Simulation summary

DFT-PBEsol gives ZrGeSi4N8 (Pm) (remark: doubtful: the cell and its end members may not have kept one structure) an excess enthalpy over a mechanical mixture of P21/m GeSi2N4 and P21/m ZrSi2N4 of 33.41 meV atom⁻¹.